Cs2SeCl4Br2 (I4/mmm), +3% biaxial strain in the (001) plane by r2SCAN meta-GGA -> static dielectric constant ε$_0$ 7.3
ReNbSeTe$_3$ (P3m1) by DFT-LDA (remark: doubtful: a missing or small moment may come from starting with too little spin, or none) -> largest local spin magnetic moment μ$_{spin}$ 0.000 μ_B
FeVF$_6$ (R$\bar{3}$) by HSE06 hybrid DFT -> lowest Γ-point phonon frequency excluding acoustic modes (imaginary reported as negative) 84.23 cm^-1
Hf3ZrN4Se2 (Cm) by PET-OMat-S (machine-learned potential) -> shear sound speed (polycrystalline) 3.005 km/s, θ$_D$ from the mean sound velocity 401.9 K